Computed values

Compound	Space group	System	Functional	Remark	Density of states N(E) averaged over approximately EF ± 0.2 eV [states/eV per atom]
ScAu2	-	slab model of the (001) surface, ca. 13 Å thick, outermost gold exchanged for silver	RPBE	doubtful	0.569
ScGaAl2P4	P4/mmm, #123	-	r2SCAN meta-GGA	-	0.251
(11-20) WMo3N4 surface	P-6m2, #187	film thickness 5.7 Å	DFT (PBEsol)	-	0.568
NbMo2	Fmmm	(100) surface, 4.8 Å film	DFT (PBEsol)	-	1.452
PtPd	I41/amd	(110) surface, 7.0 Å film	rev-vdW-DF2	-	2.026
(001) RuCoSi2 surface	P2_1, #4	film thickness 9.1 Å	r2SCAN meta-GGA	-	0.413
CuAlH4	Cmmm	(100) surface, 8.8 Å film	WC	-	0.098
Ge2P2Te	P-3m1, #164	two-dimensional crystal, 3-layer	PBE+D3(BJ)	-	0.408
(100) B27 titanium monosilicide surface	-	film thickness 12.9 Å	DFT-LDA	-	0.527
(010) WGeSi surface	Fmm2, #42	film thickness 14.0 Å	DFT (PBE)	-	0.570
(10-10) 1T-palladium ditelluride surface	-	film thickness 14.0 Å	DFT-LDA	-	0.381
hcp Ru	P63/mmc	(10-10) surface, 9.3 Å film	optB88-vdW	-	1.383